## Ga5P2As2Sb in Imm2
r²SCAN+D4 results
remark: doubtful: it includes the strain energy of another functional's geometry
formation energy: -0.39 eV per atom

## BaB2GeO6 in R-3, ε_[0001] = -0.75%, uniaxial
r²SCAN+D3(BJ) results
lowest Γ-point phonon frequency excluding acoustic modes (imaginary reported as negative): 109.9 cm^-1
mean high-frequency relative permittivity: 3.107
directionally averaged long-wavelength refractive index: 1.763
optical anisotropy Δn (ne − no): -0.096